First-principles data

crystal, symmetry, system, functional, average nearest-neighbor distance around P (CN = 14) [Å], average nearest-neighbor distance around As (CN = 14) [Å]
NbW2CrAsP, "Pm, No. 6", 2 + 2 superlattice, DFT (PBE), 2.918, 2.923